First-principles data

[r2SCAN + SOC] wurtzite-derived CdGeN2, electrons in the conduction band: maximum power factor divided by relaxation time at 300 K = 1.6 ×10¹⁰ W/(m K² s), maximum power factor divided by relaxation time at 600 K = 4.3 ×10¹⁰ W/(m K² s), maximum power factor divided by relaxation time at 900 K = 7.8 ×10¹⁰ W/(m K² s)
[HSE06 + SOC] Sc2TeO6 (#150), electrons in the conduction band: maximum power factor divided by relaxation time at 300 K = 4.0 ×10¹⁰ W/(m K² s), maximum power factor divided by relaxation time at 600 K = 11 ×10¹⁰ W/(m K² s), maximum power factor divided by relaxation time at 900 K = 19 ×10¹⁰ W/(m K² s)
[r2SCAN + SOC] LiCaAlN2 (#14), electrons in the conduction band: maximum power factor divided by relaxation time at 300 K = 16 ×10¹⁰ W/(m K² s), maximum power factor divided by relaxation time at 600 K = 42 ×10¹⁰ W/(m K² s), maximum power factor divided by relaxation time at 900 K = 66 ×10¹⁰ W/(m K² s)
[HSE06 + SOC] YGaTe3 (Ama2), electrons: (S²σ/τ)_max at T = 300 K subject to abs(S) ≥ 100 μV/K = 2.8 ×10¹⁰ W/(m K² s), (S²σ/τ)_max at T = 600 K subject to abs(S) ≥ 100 μV/K = 17 ×10¹⁰ W/(m K² s)